Computed values

La2PdNi3Ga4 (space group P-4m2), neutral Ga vacancy defect (Vac_{Ga}) (site 2 of 3), 30-site supercell, all Δμ = 0 relative to the elemental phases by HSE06 (remark: doubtful: it includes the strain energy of another functional's geometry) -> formation energy 2.25 eV
Sn2GeSe3 (space group P3m1) by HISS -> theoretical band gap 0.46 eV